Computed values

Formula; Symmetry; Theory; Result
TaMoN; P4/nmm, tetragonal; PBEsol; "ξ_clean 2667 nm; electron–phonon coupling constant times mean square phonon energy 369 meV²; relative spread of the superconducting gap Δk across the Fermi surface 256 %; defect-free London length λL 41 nm; Allen–Dynes logarithmic average frequency 21.9 meV"
Ag3Sb; Pmm2, orthorhombic; PBEsol; "ξ_clean 853 nm; electron–phonon coupling constant times mean square phonon energy 46 meV²; relative spread of the superconducting gap Δk across the Fermi surface 65 %; defect-free London length λL 39 nm; Allen–Dynes logarithmic average frequency 6.0 meV"
CuSe2; Pnnm, orthorhombic; PBEsol; "ξ_clean 714 nm; electron–phonon coupling constant times mean square phonon energy 101 meV²; defect-free London length λL 50 nm; Allen–Dynes logarithmic average frequency 11.7 meV"
BaPdSb; P-6m2, hexagonal; PBEsol; "ξ_clean 733 nm; electron–phonon coupling constant times mean square phonon energy 52 meV²; defect-free London length λL 59 nm; Allen–Dynes logarithmic average frequency 8.2 meV"
La2Cu2I; P-6m2, hexagonal; PBEsol; "ξ_clean 352 nm; electron–phonon coupling constant times mean square phonon energy 60 meV²; defect-free London length λL 89 nm; Allen–Dynes logarithmic average frequency 7.6 meV"
AuSb; Fm-3m, cubic; PBEsol; "ξ_clean 335 nm; electron–phonon coupling constant times mean square phonon energy 71 meV²; relative spread of the superconducting gap Δk across the Fermi surface 34 %; defect-free London length λL 27 nm; Allen–Dynes logarithmic average frequency 7.5 meV"
BaTl3; Cmcm, orthorhombic; PBEsol; "ξ_clean 298 nm; electron–phonon coupling constant times mean square phonon energy 32 meV²; relative spread of the superconducting gap Δk across the Fermi surface 18 %; defect-free London length λL 59 nm; Allen–Dynes logarithmic average frequency 5.6 meV"
KHg2; Imma; PBEsol; "ξ_clean 279 nm; electron–phonon coupling constant times mean square phonon energy 23 meV²; relative spread of the superconducting gap Δk across the Fermi surface 82 %; defect-free London length λL 60 nm; Allen–Dynes logarithmic average frequency 4.1 meV"
La4Ac; R-3m, rhombohedral; PBEsol; "ξ_clean 26 nm; electron–phonon coupling constant times mean square phonon energy 65 meV²; relative spread of the superconducting gap Δk across the Fermi surface 23 %; defect-free London length λL 84 nm; Allen–Dynes logarithmic average frequency 6.4 meV"
ScGe2; Cmcm, orthorhombic; PBEsol; "ξ_clean 1345 nm; electron–phonon coupling constant times mean square phonon energy 173 meV²; defect-free London length λL 43 nm; Allen–Dynes logarithmic average frequency 17.3 meV"
LiIrIn2; Fm-3m, cubic; PBEsol; "ξ_clean 6927 nm; electron–phonon coupling constant times mean square phonon energy 89 meV²; defect-free London length λL 33 nm; Allen–Dynes logarithmic average frequency 10.1 meV"
LaRuBN; P4/nmm, tetragonal; PBEsol; "ξ_clean 97 nm; electron–phonon coupling constant times mean square phonon energy 578 meV²; relative spread of the superconducting gap Δk across the Fermi surface 161 %; defect-free London length λL 51 nm; Allen–Dynes logarithmic average frequency 19.1 meV"
LuIn3; Pm-3m; PBEsol; "ξ_clean 2192 nm; electron–phonon coupling constant times mean square phonon energy 60 meV²; defect-free London length λL 36 nm; Allen–Dynes logarithmic average frequency 10.0 meV"
NaPd3Sb2; P6mm, hexagonal; PBEsol; "ξ_clean 526 nm; electron–phonon coupling constant times mean square phonon energy 70 meV²; relative spread of the superconducting gap Δk across the Fermi surface 64 %; defect-free London length λL 52 nm; Allen–Dynes logarithmic average frequency 9.2 meV"
B8 AlAs; -; PBEsol; "ξ_clean 1675 nm; electron–phonon coupling constant times mean square phonon energy 196 meV²; defect-free London length λL 59 nm; Allen–Dynes logarithmic average frequency 16.6 meV"
Th2Al; I4/mcm, tetragonal; PBEsol; "ξ_clean 296 nm; electron–phonon coupling constant times mean square phonon energy 100 meV²; relative spread of the superconducting gap Δk across the Fermi surface 30 %; defect-free London length λL 59 nm; Allen–Dynes logarithmic average frequency 9.5 meV"
Nb3TcH8; Pm-3m; PBEsol; "ξ_clean 657 nm; electron–phonon coupling constant times mean square phonon energy 1393 meV²; relative spread of the superconducting gap Δk across the Fermi surface 58 %; defect-free London length λL 46 nm; Allen–Dynes logarithmic average frequency 24.7 meV"
Ca2SnGe2; P4/mbm, tetragonal; PBEsol; "ξ_clean 710 nm; electron–phonon coupling constant times mean square phonon energy 105 meV²; defect-free London length λL 58 nm; Allen–Dynes logarithmic average frequency 12.2 meV"
BiPdS; P2_13, cubic; PBEsol; "ξ_clean 1252 nm; electron–phonon coupling constant times mean square phonon energy 160 meV²; defect-free London length λL 87 nm; Allen–Dynes logarithmic average frequency 14.4 meV"
YMgRh4; F-43m; PBEsol; "ξ_clean 285 nm; electron–phonon coupling constant times mean square phonon energy 136 meV²; relative spread of the superconducting gap Δk across the Fermi surface 28 %; defect-free London length λL 55 nm; Allen–Dynes logarithmic average frequency 14.0 meV"
Nb3ReCo2; Fmm2, orthorhombic; PBEsol; "ξ_clean 32 nm; electron–phonon coupling constant times mean square phonon energy 305 meV²; relative spread of the superconducting gap Δk across the Fermi surface 29 %; defect-free London length λL 74 nm; Allen–Dynes logarithmic average frequency 17.1 meV; clean-limit depairing current density 58 MA/cm²"
La2TeI2; R-3m, rhombohedral; PBEsol; "ξ_clean 3193 nm; electron–phonon coupling constant times mean square phonon energy 39 meV²; defect-free London length λL 85 nm; Allen–Dynes logarithmic average frequency 7.3 meV"
In3SbTe2; Immm, orthorhombic; PBEsol; "ξ_clean 5914 nm; electron–phonon coupling constant times mean square phonon energy 48 meV²; defect-free London length λL 40 nm; Allen–Dynes logarithmic average frequency 9.6 meV; clean-limit depairing current density 1 MA/cm²"
C15b ZrCu5; -; PBEsol; "ξ_clean 362 nm; electron–phonon coupling constant times mean square phonon energy 155 meV²; relative spread of the superconducting gap Δk across the Fermi surface 52 %; defect-free London length λL 59 nm; Allen–Dynes logarithmic average frequency 15.7 meV"